DFT results

With rev-vdW-DF2, we obtain for atomic Ru adsorbed on Ru(0001) precovered with 7.9 SiF per nm² (slab area 1.02 × 10⁻¹⁴ cm² per cell) (remark: the layer has a lower arrangement that the search missed; the search may have missed a lower arrangement of the layer) a shortest adsorbate-surface Ru-Ru bond length of 2.38 Å.